First-principles data

| crystal | space group | functional | bandwidth of hyperbolic dispersion [eV] | mean interband ε″ (800–2500 nm) |
|---|---|---|---|---|
| InMg | No. 141 | r2SCAN | 0.00 | 56 |
| Mg6Cu7 | R-3m | r2SCAN | 0.00 | 45 |
| Y5Rh4Pt | P4/mmm | r2SCAN | 0.00 | 32 |
| Al4Mg3Ge2 | No. 189 | r2SCAN | 0.00 | 28 |
| Ni4Y2Ge3Si | No. 115 | r2SCAN | 0.00 | 28 |
| Zn5Pd3 | No. 65 | r2SCAN | 0.00 | 29 |
| Zn4Pd4Sc3 | No. 71 | r2SCAN | 0.00 | 55 |
| ScRh8 | I4/mmm | r2SCAN | 0.00 | 89 |